DFT results

With r2SCAN+rVV10, we obtain for the reaction N-H* + SiH2(NEt2)2 → N-SiH2(NEt2)* + HNEt2 (first ligand exchange) on low-cristobalite SiO2(101) carrying 4.9 NH2 per 100 Å² (computational cell spanning 1.63 nm^2) (remark: the surface is metastable, as it has a lower form) a final-state Si–N bond length (new bond) of 1.72 Å. Calculations on the reaction Si2H6(g) → SiH3* + SiH3* (dissociative adsorption; SiH3 goes to the N atom and SiH3 to the Ga atom) at two bonded surface atoms (bare Ga and bare N) on clean GaN(11-20) surface (computational cell spanning 1.14 nm^2) with r2SCAN+rVV10 yield a final-state Si–N bond length (new bond) of 1.72 Å and a final-state Si–Ga bond length (new bond) of 2.41 Å.